Simulation summary

Cr2V2C3 in C2/m, (001)-plane biaxial strain: +1.5%
functional: optB88-vdW
computed band gap: 0.00 eV

TiAl2BaO6 in R32
functional: HSE06
computed band gap: 3.00 eV

Li2HgSnS2Te2 in C2
functional: HSE06
computed band gap: 1.90 eV

Pb2Sn2SeS3 in Cmmm
functional: HISS
computed band gap: 0.00 eV

PtSeO4 in Cmcm, under 7.5 GPa pressure
functional: DD-RSH-CAM
remark: doubtful: the step to a band edge, which was taken from another method's bands, may not hold here
computed band gap: 2.23 eV

HfNbInC in P-3m1
functional: HSE06
computed band gap: 0.00 eV

Cu3Ti2 in P4/nmm, +3.6% biaxial strain in (001), no Poisson relaxation
functional: HSE06
computed band gap: 0.00 eV

GeAs4STe6 in P-3m1, +1.5% biaxial strain in the (0001) plane, other dimensions held
functional: rev-vdW-DF2
computed band gap: 0.24 eV